DFT-r2SCAN gives an additional He atom in a-MoN (mean across simulation cells, at the energetically most favorable site) (remark: a learned potential made the glass) a He–host nearest-neighbor distance of 2.19 Å and a coordination number of He of 9.3.

DFT-r2SCAN predicts that an additional He atom in a-WSi2 (mean across simulation cells, at the energetically most favorable site) (remark: a most stable site has a host atom moved to another place, and a lower one may have been missed; a learned potential made the glass) has a He–host nearest-neighbor distance of 2.49 Å and a coordination number of He of 12.7.